Within r2SCAN, Ti2Zn3Si in P4mm is found to have a ρ of 5.94 g cm⁻³, an energy relative to the most stable decomposition products of 142 meV atom⁻¹, a cohesive energy of 3.37 eV per atom and a Fermi-level density of states of 0.47 per eV per atom.